Calculated properties

Co₃Ni₂Ag (112̄0) (space group P6̄m2, no. 187), d_slab = 3.8 Å by r²SCAN => density of states within about 0.2 eV of the Fermi level 0.812 states/eV per atom, spin polarisation near the Fermi level -62.23 %, largest spin moment on one atom 2.143 μB
VNi₈ (101) (space group I4/mmm, no. 139), d_slab = 9.4 Å by GGA-PBEsol => density of states within about 0.2 eV of the Fermi level 1.361 states/eV per atom, spin polarisation near the Fermi level -39.33 %, largest spin moment on one atom 0.340 μB
Pd2GeSi (space group P21) by HSE03 => density of states within about 0.2 eV of the Fermi level 0.243 states/eV per atom
TaCo₂Ga (space group Fm3̄m, no. 225) by r²SCAN => density of states within about 0.2 eV of the Fermi level 0.192 states/eV per atom, mean Fermi velocity 5.024 10⁵ m/s, spin polarisation near the Fermi level 99.81 %, largest spin moment on one atom 1.135 μB
Sr4Mg5La (space group P4/mmm), (101) surface, 12.0 Å film by r²SCAN+SOC => density of states within about 0.2 eV of the Fermi level 1.021 states/eV per atom
ThCr2Si2-type BaRh₂As₂ (101) (space group I4/mmm, no. 139), d_slab = 7.7 Å by GGA-PBEsol => density of states within about 0.2 eV of the Fermi level 0.319 states/eV per atom
GdPt₂Si₂ (100) (space group P4/nmm, no. 129), d_slab = 4.2 Å by r²SCAN => density of states within about 0.2 eV of the Fermi level 0.592 states/eV per atom, spin polarisation near the Fermi level -11.22 %, largest spin moment on one atom 6.827 μB
Ta₂VW₃ (110) (space group P4/mmm, no. 123), d_slab = 8.9 Å by mBEEF => density of states within about 0.2 eV of the Fermi level 0.885 states/eV per atom
CaPtP (112̄0) (space group P6̄m2, no. 187), d_slab = 4.0 Å by v2-sregTM => density of states within about 0.2 eV of the Fermi level 0.780 states/eV per atom
Y5Ru4Ni (space group P4/mmm), (110) surface, 9.5 Å film by optB86b-vdW (remark: doubtful) => density of states within about 0.2 eV of the Fermi level 0.973 states/eV per atom
TiCo2NiSi2 (space group Pmn21), (100) surface, 5.4 Å film by HSE => density of states within about 0.2 eV of the Fermi level 0.407 states/eV per atom
Y₅Ir₄Ni (110) (space group P4/mmm, no. 123), d_slab = 4.7 Å by BLYP (remark: doubtful) => density of states within about 0.2 eV of the Fermi level 0.505 states/eV per atom
Pt₅Au (space group P4/mmm, no. 123) by HISS => density of states within about 0.2 eV of the Fermi level 0.884 states/eV per atom
YScCu (110) (space group I4mm, no. 107), d_slab = 7.0 Å by r²SCAN+D3(BJ)-ATM => density of states within about 0.2 eV of the Fermi level 1.418 states/eV per atom
LaNbPO (100) (space group P4/nmm, no. 129), d_slab = 10.0 Å by HISS => density of states within about 0.2 eV of the Fermi level 0.273 states/eV per atom
Fe₅Co₆Al (001) (space group Immm, no. 71), d_slab = 17.9 Å by r²SCAN => density of states within about 0.2 eV of the Fermi level 0.316 states/eV per atom, spin polarisation near the Fermi level -7.74 %, largest spin moment on one atom 3.145 μB
Mg₃TiNi₄ (110) (space group P4/mmm, no. 123), d_slab = 10.5 Å by r²SCAN => density of states within about 0.2 eV of the Fermi level 0.653 states/eV per atom
Hf₂Nb₃TiC₆ (100) (space group C2/m, no. 12), d_slab = 4.8 Å by BEEF-vdW => density of states within about 0.2 eV of the Fermi level 0.610 states/eV per atom
V₅Mo₂, (100)-oriented film, parent-cubic {332} orientation, thickness of about 9 Å, with replacement of the outermost vanadium by chromium by HISS => density of states within about 0.2 eV of the Fermi level 0.608 states/eV per atom
Ca₅PdAg₄ (101) (space group P4/mmm, no. 123), d_slab = 7.1 Å by optB88-vdW => density of states within about 0.2 eV of the Fermi level 0.466 states/eV per atom
CoPt3, (111) film, about 11 Å thick by HSE03 => density of states within about 0.2 eV of the Fermi level 0.598 states/eV per atom, spin polarisation near the Fermi level -3.97 %, largest spin moment on one atom 2.508 μB
SnTe₃ (101) (space group P4/nmm, no. 129), d_slab = 8.3 Å by MS-PBEl (remark: doubtful) => density of states within about 0.2 eV of the Fermi level 0.346 states/eV per atom
SrTaIr2Al (space group I-4m2) by mTASK => density of states within about 0.2 eV of the Fermi level 0.592 states/eV per atom
IrZn₈ (100) (space group I4/mmm, no. 139), d_slab = 4.1 Å by HISS => density of states within about 0.2 eV of the Fermi level 0.297 states/eV per atom
WMo₂Ru₃ (112̄0) (space group P6̄m2, no. 187), d_slab = 4.1 Å by HSE => density of states within about 0.2 eV of the Fermi level 0.645 states/eV per atom
ordered TiTa₀.₅Nb₀.₅N₂ (space group I4/mmm, no. 139) by rev-vdW-DF2 => density of states within about 0.2 eV of the Fermi level 0.465 states/eV per atom
Ti₂V₄W₃ (112̄0) (space group P3̄m1, no. 164), d_slab = 8.7 Å by r²SCAN => density of states within about 0.2 eV of the Fermi level 1.385 states/eV per atom
Pt₄Pd₅Zn₄, (110)-oriented film, thickness: approx. 14 Å, indexing: ordered cell, substitution: Ni for outermost Pt by HISS => density of states within about 0.2 eV of the Fermi level 0.281 states/eV per atom, spin polarisation near the Fermi level -16.57 %
PdAuSnSb (112̄0) (space group P3m1, no. 156), d_slab = 8.4 Å by r²SCAN+SOC => density of states within about 0.2 eV of the Fermi level 0.416 states/eV per atom
CaPd₂Zn₂ (100) (space group I4/mmm, no. 139), d_slab = 6.1 Å by HSE (remark: doubtful) => density of states within about 0.2 eV of the Fermi level 0.285 states/eV per atom
MgCd₂Sn₂Se₅ (space group R3m, no. 160) by r²SCAN-L => density of states within about 0.2 eV of the Fermi level 0.030 states/eV per atom
VPtB (space group Cmcm, no. 63) by mBEEF => density of states within about 0.2 eV of the Fermi level 0.576 states/eV per atom